Crystal	Space group	System	Method	Remark	²⁷Al isotropic hyperfine coupling constant [MHz]	²⁷Al anisotropic hyperfine constant b (A∥ = a + 2b) [MHz]
AlN (aluminum nitride)	-	Al vacancy paired with a B-for-Al substitution (VAl–BAl), charge -1, spin 1, about C1 symmetry, nucleus: Al with 4 N at 1.88 to 1.94 Å, 1.94 Å from the atom with the most spin	r²SCAN on HSE06 geometries	the isotropic part lacks core polarization	-14.1	0.27
alpha-Al2O3	R-3c	Cl on O's site next to Si on Al's site, charge -1, spin 1/2, about C1 symmetry, nucleus: Al with 6 O at 1.87 to 2.21 Å, 2.48 Å from the atom with the most spin	HSE06	the isotropic part lacks core polarization	96.4	5.72